First-principles data

formula & case & method & remark & impurity segregation energy with respect to a substitutional lattice site in bulk WSi2 (negative if bound) [eV] \\
\hline
P substituting for W at the (114)[1-10] symmetric tilt grain boundary in C11b WSi2 & substituting for W on the boundary plane, one solute atom per 0.82 nm² & r2SCAN meta-GGA & not checked against measurements; the solute relaxes over 1 Å off that site & -2.24 \\
S substituting for W at the coincidence interface of tetragonal WSi2(110) with Si-terminated 3C-SiC(111) & substituting on the most open W site, one solute atom per 0.71 nm², matched at 4:9 surface cells, rotated by 0.2°, SiC strained by -1.7% and -2.5% & r2SCAN meta-GGA & not checked against measurements; an idealized interface, with no sites tried inside the SiC; the solute relaxes over 1 Å off that site & -4.05 \\
W substituting for Si at the coincidence interface of tetragonal WSi2(110) with N-terminated TiN(111) & substituting for Si 1.3 Å from the interface plane, one antisite atom per 0.71 nm², matched at 4:9 surface cells, rotated by 0.2°, TiN strained by 1.2% and 0.4% & r2SCAN meta-GGA & not checked against measurements; an idealized interface, with no sites tried inside the TiN & -3.27 \\
S substituting for Si at the coincidence interface of tetragonal WSi2(110) with Ta-terminated WC-type TaN(0001) & substituting on the most open Si site, one solute atom per 0.71 nm², matched at 4:9 surface cells, rotated by 0.2°, TaN strained by 3.1% and 2.3% & r2SCAN meta-GGA & not checked against measurements; an idealized interface, with no sites tried inside the TaN & -0.61 \\